## Li5Pd6Pb3 [Cm, no. 8]
r2SCAN results
volume: 17.3 Å³/atom

## LiCu2Al [Fm-3m, no. 225]
r2SCAN results
density: 5.39 g/cm³
energy above competing phases: -12 meV/atom
cohesive energy: 3.45 eV/atom
states at Fermi level: 0.27 per eV per atom

## LaRhSi [P213, no. 198]
r2SCAN results
ratio of the density of states at the Fermi level to its mean on the emptier side: 0.47
mean density of states on the emptier side: 0.64 per eV per atom

## RbMgHfF7 [Cmcm]
r2SCAN results
formation energy: -3.85 eV/atom

## LiBC2O6 [Pnn2]
PBE0 results
volume: 9.8 Å³/atom

## SmRh3 [R-3m, no. 166]
PBE results
formation energy: -0.52 eV/atom

## Ca3MoO6 [R-3]
r2SCAN results
density: 3.76 g/cm³
energy above competing phases: -1 meV/atom
cohesive energy: 5.83 eV/atom

## (C2H4O)(Br2) [Cmcm, no. 63]
r²SCAN+D4 results
volume: 15.3 Å³/atom

## BaMo2P2 [I4/mmm, no. 139]
r2SCAN results
volume: 20.9 Å³/atom

## Li8La2Mg9 [R-3m, no. 166]
r2SCAN results
theoretical band gap: 0.00 eV

## Co6Fe3Si3O16 [C2]
r2SCAN results
largest atomic moment: 3.59 μB
lead of parallel spins over the best other order: -96 meV per magnetic atom

## La3O4 [P-3m1, no. 164]
r2SCAN results
volume: 18.4 Å³/atom